C2H6N10O2 in P-1, +2% biaxial strain in the (001) plane by TASK (remark: doubtful) => hole mass (harmonic mean over directions) 6.202 m_e
Be2Cd3Se2Te3 in R3m by SCAN => hole mass (harmonic mean over directions) 0.287 m_e